At the harmonic phonons in HSE06 (as a correction to r2SCAN's) level, SrMg2N2 in P-3m1 shows a wavenumber of the lowest-lying q = 0 optical phonon at the HSE06 level (negative for an unstable mode) of 140 cm-1, a highest zone-centre mode wavenumber from HSE06 neglecting LO/TO splitting of 515 cm-1, a minimum phonon frequency over cell-doubling q-points from HSE06 (negative values denote imaginary frequencies) of 90 cm-1, a HSE06 imaginary soft-mode frequency (most negative value, 0 if none) of 0 cm-1, a phonon ω_max (HSE06) of 605 cm-1 and a ⟨ωph⟩ (HSE06) of 323 cm-1.